Within DFT (PBEsol), ordered Ba₀.₇₅Sr₀.₂₅BrI in I4mm is found to have a mean clamped-ion dielectric constant of 4.234, a zero-frequency electronic refractive index (directional average) of 2.058 and a Δn (n_e − n_o) of 0.018.
BaSr₅Se₂Te₄ in C2/m was studied in DFT (r2SCAN), where its mean clamped-ion dielectric constant equals 5.168 and its zero-frequency electronic refractive index (directional average) equals 2.273.
Within DFT (PBEsol), gold vanadium telluride (Au₃VTe₄) in P4̄3m (remark: doubtful) is found to have a mean clamped-ion dielectric constant of 13.30 and a zero-frequency electronic refractive index (directional average) of 3.648.
Within DFT (r2SCAN), cesium lanthanum telluride (CsLaTe₂) in R3m is found to have a mean clamped-ion dielectric constant of 5.394, a zero-frequency electronic refractive index (directional average) of 2.322 and a Δn (n_e − n_o) of -0.250.
Tl3InH4S4 in P1 was studied in r2SCAN+D3(BJ) (remark: doubtful), where its mean clamped-ion dielectric constant equals 5.335 and its zero-frequency electronic refractive index (directional average) equals 2.310.
Ag2SiS3 in Cc (-2% uniaxial strain along [010]) was studied in DFT (PBEsol) (remark: doubtful), where its mean clamped-ion dielectric constant equals 7.663 and its zero-frequency electronic refractive index (directional average) equals 2.768.
Within DFT (PBEsol), Cs4Ag2TaNbSe8 in F222 is found to have a mean clamped-ion dielectric constant of 4.685 and a zero-frequency electronic refractive index (directional average) of 2.165.
Sr₂CaSnTe₃Se in Pm was studied in DFT (r2SCAN), where its mean clamped-ion dielectric constant equals 7.249 and its zero-frequency electronic refractive index (directional average) equals 2.692.
Within DFT (PBEsol), CdZn5S4Se2 in P3m1 (+6.75% shear strain between [0001] and [11-20]) (remark: doubtful) is found to have a mean clamped-ion dielectric constant of 6.625 and a zero-frequency electronic refractive index (directional average) of 2.574.
Within DFT (r2SCAN), scandium indium oxide (ScIn₃O₆) in Pmn2₁ is found to have a mean clamped-ion dielectric constant of 5.037 and a zero-frequency electronic refractive index (directional average) of 2.244.
ordered Mg₀.₅Hg₀.₂₅Zn₀.₂₅Te in Pmm2 was studied in DFT (PBEsol) (remark: doubtful), where its mean clamped-ion dielectric constant equals 8.174 and its zero-frequency electronic refractive index (directional average) equals 2.859.
Within DFT (PBEsol), InGa₂P₂As in Cm (remark: doubtful) is found to have a mean clamped-ion dielectric constant of 12.00, an average lattice thermal conductivity at room temperature of 27.45 W/m-K, an average κ_L at room temperature (isotopically pure) of 27.85 W/m-K and a zero-frequency electronic refractive index (directional average) of 3.464.
Within DFT (PBEsol), scandium sesquiselenide in P2₁/m (remark: doubtful) is found to have a mean clamped-ion dielectric constant of 9.625 and a zero-frequency electronic refractive index (directional average) of 3.102.
Ir4SbAs3Se4 in R3 was studied in DFT (PBEsol), where its mean clamped-ion dielectric constant equals 17.62 and its zero-frequency electronic refractive index (directional average) equals 4.197.
BaAgAuTe2 in Cmme was studied in DFT (PBEsol) (remark: doubtful), where its mean clamped-ion dielectric constant equals 12.21 and its zero-frequency electronic refractive index (directional average) equals 3.494.
NaGeCl₃ in R3c was studied in GAM (remark: doubtful), where its mean clamped-ion dielectric constant equals 2.836, its zero-frequency electronic refractive index (directional average) equals 1.684 and its Δn (n_e − n_o) equals -0.021.
La₂SeO₅ in Aem2 (at 4 gigapascals) was studied in DFT (PBEsol), where its mean clamped-ion dielectric constant equals 4.266 and its zero-frequency electronic refractive index (directional average) equals 2.066.
Within DFT (PBEsol), strontium yttrium silver selenide (SrYAgSe₃) in Cmcm is found to have a mean clamped-ion dielectric constant of 7.824 and a zero-frequency electronic refractive index (directional average) of 2.797.
Within r2SCAN+D4, ordered Mg₀.₈Zn₀.₂Se in R3m (at 3 gigapascals) is found to have a mean clamped-ion dielectric constant of 4.640, a zero-frequency electronic refractive index (directional average) of 2.154 and a Δn (n_e − n_o) of -0.030.
Within DFT (PBEsol), Mg3Zn3S2Te2Se2 in Cm (remark: doubtful) is found to have a mean clamped-ion dielectric constant of 6.233 and a zero-frequency electronic refractive index (directional average) of 2.497.
Na2BF5 in I41/amd was studied in DFT (PBEsol), where its mean clamped-ion dielectric constant equals 1.725, its zero-frequency electronic refractive index (directional average) equals 1.313 and its Δn (n_e − n_o) equals -0.009.
Within r2SCAN+D3(BJ), RbNa2AgSO in Pmn21 is found to have a mean clamped-ion dielectric constant of 3.414 and a zero-frequency electronic refractive index (directional average) of 1.848.
Within DFT (PBEsol), yttrium aluminum arsenide (Y₃AlAs₄) in R3m is found to have a mean clamped-ion dielectric constant of 8.832 and a zero-frequency electronic refractive index (directional average) of 2.972.
yttrium lutetium tungsten oxide (Y₃Lu₃WO₁₂) in R3 was studied in r2SCAN+D3(BJ), where its mean clamped-ion dielectric constant equals 4.305, its zero-frequency electronic refractive index (directional average) equals 2.075 and its Δn (n_e − n_o) equals -0.049.
Within DFT (PBEsol), Rb₂PdF₃Br in Amm2 is found to have a mean clamped-ion dielectric constant of 2.805 and a zero-frequency electronic refractive index (directional average) of 1.675.
Within r2SCAN+D3(BJ), barium lanthanum iodide (BaLaI₅) in C2/c is found to have a mean clamped-ion dielectric constant of 4.673 and a zero-frequency electronic refractive index (directional average) of 2.162.
calcium magnesium carbide (Ca₃MgC₈) in Immm was studied in DFT (PBEsol), where its mean clamped-ion dielectric constant equals 3.928 and its zero-frequency electronic refractive index (directional average) equals 1.982.
Within DFT (PBEsol), ordered Cs₁.₅Rb₀.₅CuP in Pm (-3.6% biaxial (100) strain at constant perpendicular cell length) (remark: doubtful) is found to have a mean clamped-ion dielectric constant of 7.680 and a zero-frequency electronic refractive index (directional average) of 2.771.
Within DFT (r2SCAN), ordered K₂PtSe₁.₅S₀.₅ in C2 is found to have a mean clamped-ion dielectric constant of 5.365 and a zero-frequency electronic refractive index (directional average) of 2.316.
Ca₂Zn₂AsS₂Cl in Imm2 was studied in DFT (r2SCAN) (remark: doubtful), where its mean clamped-ion dielectric constant equals 6.964 and its zero-frequency electronic refractive index (directional average) equals 2.639.
Within r2SCAN+D3(BJ), CaHOAt in C2/m is found to have a mean clamped-ion dielectric constant of 3.791 and a zero-frequency electronic refractive index (directional average) of 1.947.
Within DFT (r2SCAN), Ba2H2Br3Cl in Pm is found to have a mean clamped-ion dielectric constant of 3.067 and a zero-frequency electronic refractive index (directional average) of 1.751.